DFT results

Within HSE06 hybrid DFT, orthorhombic MgZnTe3 (No. 62) is found to have a calculated E_gap of 1.55 eV.
tetragonal MgGa2SiP4 (No. 121) was studied in HSE06 hybrid DFT, where its calculated E_gap equals 2.18 eV.
Within r2SCANh, tetragonal Ga2GeTe (No. 122) is found to have a calculated E_gap of 1.18 eV.
Within HSE06 hybrid DFT, PHF4 (Cmcm) is found to have a calculated E_gap of 9.97 eV.
rhombohedral PdPtSe2 (No. 160) was studied in rev-vdW-DF2, where its calculated E_gap equals 0.00 eV.
Within HSE06 hybrid DFT, trigonal MgSi12C12 (No. 156) is found to have a calculated E_gap of 2.06 eV.
Within HSE06 hybrid DFT, rhombohedral BeAl2Ta2O9 (No. 167) is found to have a calculated E_gap of 5.28 eV.
LiO2 (P-421m) was studied in r2SCAN meta-GGA, where its calculated E_gap equals 0.00 eV.
orthorhombic Rb2CuPd2S4 (No. 69) was studied in HSE06 hybrid DFT, where its calculated E_gap equals 1.49 eV.
Within r2SCAN+rVV10, VMoO5 (P4/n) is found to have a calculated E_gap of 1.24 eV. As measured, it has an optical gap of 0.9 eV (direct allowed plot, lower of two edges, photoacoustic spectroscopy).
Co2Sn3Se3 (R-3) was studied in HSE06 hybrid DFT, where its calculated E_gap equals 0.93 eV.
Within r2SCANh, cubic ordered Ge0.875Si0.125 (No. 215) is found to have a calculated E_gap of 0.92 eV.
Within r2SCAN meta-GGA, tetragonal Zn2PdO3 (No. 131) is found to have a calculated E_gap of 0.00 eV.
rhombohedral Mn2NH (No. 166) was studied in r2SCAN meta-GGA, where its calculated E_gap equals 0.00 eV.
Within r2SCAN meta-GGA, Sr8Zr2Ta19Fe19Co2Sb21S8 (P3m1) is found to have a calculated E_gap of 0.28 eV.
Within DD-RSH-CAM with spin-orbit coupling, monoclinic Sr3Al2P4 (No. 15) is found to have a calculated E_gap of 2.14 eV.
Within HSE06 hybrid DFT, monoclinic PtGaIrTeS2 (No. 4) is found to have a calculated E_gap of 0.36 eV.
rhombohedral BaYbFe6Pt2Sb24 (No. 148) was studied in r2SCAN meta-GGA, where its calculated E_gap equals 0.24 eV.
Li2SnO3 (C2/m) was studied in HSE06 hybrid DFT, where its calculated E_gap equals 5.15 eV.
Within HSE06 hybrid DFT, orthorhombic CsAlSn4Ge (No. 43) is found to have a calculated E_gap of 0.00 eV.
TmAuTe2 (P-3m1) was studied in r2SCAN+rVV10 (remark: 4f levels left out), where its calculated E_gap equals 0.17 eV.
orthorhombic InAl2F7 (No. 26) was studied in HSE06 hybrid DFT, where its calculated E_gap equals 2.94 eV.
Within r2SCAN meta-GGA, HgZnO2 (R-3m) is found to have a calculated E_gap of 1.06 eV.
Within r2SCANh, monoclinic PrNdW2N6 (No. 7) (remark: 4f levels left out) is found to have a calculated E_gap of 1.85 eV.
Within HSE06 hybrid DFT, Y5Ru2O12 (C2/m) is found to have a calculated E_gap of 2.25 eV.
Within r2SCAN meta-GGA, monoclinic La2(SeO3)2(SeO4) (No. 15) is found to have a calculated E_gap of 4.14 eV.
trigonal K8LiTe (No. 164) was studied in r2SCAN meta-GGA, where its calculated E_gap equals 0.00 eV.
Within r2SCAN+U, tetragonal Mg30NiCrO32 (No. 123) is found to have a calculated E_gap of 0.83 eV.
Within DD-RSH-CAM, LiVCl6 (R-3) is found to have a calculated E_gap of 2.29 eV.
Within DD-r2SCANH, tetragonal Li5Mg2AlP4 (No. 121) is found to have a calculated E_gap of 2.59 eV.
Within r2SCAN+rVV10, tetragonal ZrNb5In2 (No. 115) is found to have a calculated E_gap of 0.00 eV.
Within DD-RSH-CAM with spin-orbit coupling, monoclinic Tl2AgAl3Si3O12 (No. 9) is found to have a calculated E_gap of 6.81 eV.